Q: What does ωB97M-V/SMD//B3LYP-D4 give for the first transition state in the aqueous cleavage of the Ga-P bond of Ga(OH)2(H2O)-PH2 (a cluster model of GaP) by acid hydrolysis with H3O⁺ (3 further explicit waters, etchant at 1 mol/L, hydrolysis; at this point: H transfer)?
A: The Ga-P Wiberg bond order (bond to the leaving group) is 0.80, the intrinsic atomic orbital charge on the central Ga is 1.20 e and the intrinsic atomic orbital charge on the leaving P is 0.04 e.

Task: estimate the ωB97M-V/SMD//B3LYP-D4 result for the first transition state for Ga–P bond cleavage in Ga(OH)2(H2O)-PH2 (GaP cluster model) by HF in water (4 further explicit waters, etchant at 1 mol/L, a path on which the metal first binds the new group; at this point: H transfer).
Answer: Ga-P Wiberg bond order (bond to the leaving group) 0.77, intrinsic atomic orbital charge on the central Ga 1.19 e and intrinsic atomic orbital charge on the leaving P 0.03 e